Simulation summary

α-cristobalite SiO2(101) with 4.9 single silanols per nm², band of the O-H stretch of hydrogen-bonded OH bonded to Si (one mode per cell) at the reacting site after the step O-H* + Hf(OEt)4 → O-Hf(OEt)3* + EtOH, 1.6 nm² cell; r²SCAN+rVV10 (remark: such values missed their lab check in r2SCAN+rVV10; the product may have lower forms; rough for a hydrogen-bonded group); Morse estimate of the anharmonic vibrational wave number 2775 1/cm